Simulation summary

Task: estimate the r2SCAN+rVV10//rev-vdW-DF2 result for the decomposition of Mo(PF₃)₃* to Mo(PF₃)₂* + PF₃* on the Si-terminated (10-11) facet of hexagonal-phase MoSi₂ (remark: this method puts whole depositions too far uphill).
Answer: ΔEr (each adsorbed species calculated separately) 0.33 eV

Task: estimate the HSE06 result for substitutional F at the O site in a-InGaZnO with In:Ga:Zn = 5:1:6 (avg. over sites) (remark: a learned potential made the glass; not checked against measurements; some of the neutral vacancies are shallow in r2SCAN, and may ionise in a larger cell).
Answer: Fermi level, counted upwards from the conduction band minimum, at which the ion takes two electrons and parts into a neutral O vacancy and a distant ion (charge +1) 0.61 eV

Q: What does RPBE molecular dynamics give for one impact of a neutral 25 eV Ar atom on Si(111) bearing one H on each top Si atom, 5.2 per nm² of these then exchanged for Cl (perpendicular incidence, path 1.16 Å from Cl lying 2.0 Å above the top and 1.16 Å from Si lying 0.1 Å below the top, slab temperature 0 K) (remark: not checked against measurements; one trajectory, not a mean)?
A: The KE of reflected Ar is 2.29 eV and the reflected Ar energy as a percentage of its incident energy is 9.2 %.

Task: estimate the transition-state theory with Eckart tunneling on CCSD(T)//ωB97X-D3(BJ) result for the gas-phase reaction GeH₃F + HF → GeH₂F₂ + H₂ (remark: the same calculation in ωB97M-V missed its lab check on rates; its basis overbinds saddles with such heavy atoms, so the barrier is probably too low).
Answer: log10 k_HPL at 100 °C (k in cm³/molecule/s) -32.1, log10 k_HPL at 200 °C (k in cm³/molecule/s) -28.0, log10 k_HPL at 300 °C (k in cm³/molecule/s) -25.3 and log10 k_HPL at 400 °C (k in cm³/molecule/s) -23.3

Task: estimate the TASK on r2SCAN geometries result for ZnO (P63mc) at a doping level of 2.6×10²¹ cm⁻³ (6.25% substitution of Zn by As) (periodic neutral dopants, r2SCAN lattice of the undoped material, dopant site symmetry m, SOC not included) (remark: not checked against measurements).
Answer: impurity potential seen by electrons 1.05 eV from EC at a crystal momentum transfer of 0.60 Å⁻¹ (rms matrix element × V_cell) 160 eV Å³

Q: What does RPBE//rev-vdW-DF2 give for Si₃H₈* → SiH₃SiHSiH₃* + H* on Cl-precovered, Si-terminated Mo₃Si(110) (8.9 Cl/nm²) (supercell area of 1.35 nm²) (remark: the saddle has no imaginary mode on a rigid slab; the layer rearranges into a higher form than its reference, and a lower one may exist; the barrier may be too low, as DFT didn't follow the whole path; the saddle is mainly another motion than the bond's breaking; it binds differently on the clean surface)?
A: The ΔEa,app (covered − clean), with gas-phase reference states is 4.34 eV.

Q: What does rev-vdW-DF2 give for the band of the rock of CH2 bonded to two C (the highest in wavenumber of 5 such; one mode per cell) at the reacting site after the step O-H* + Ir(EtCp)(cod) → O-Ir(cod)* + EtCpH (cod = 1,5-cyclooctadiene) on α-cristobalite SiO2(101) with 4.9 single silanols per nm² (1.6 nm² cell) (remark: not checked against measurements; the product may have lower forms)?
A: The integrated IR absorption intensity per cell, polarised along the surface normal is 1.3 km/mol.

Q: What does PBEsol give for B on Hf's site in monoclinic HfO2 [P21/c] (charge +3, B relaxed off the site, like an interstitial beside a vacancy)?
A: The d(B–O) for the nearest O atom among the neighbours of B and of its original site is 1.40 Å, the longitudinal spring constant between boron and its nearest oxygen atom among the neighbors of its relaxed and initial positions is 19.0 eV/Å², the distance r(B–O) to the 2nd nearest of the O atoms adjacent to B or to its site before relaxation is 1.43 Å, the B–O bond-stretching force constant k (2nd closest O among the neighbours of B and of its original site) is 15.6 eV/Å², the distance r(B–O) to the 3rd nearest of the O atoms adjacent to B or to its site before relaxation is 1.46 Å and the k_stretch(B–O) for the 3rd closest O to B among those adjacent to it or to its initial site is 11.6 eV/Å².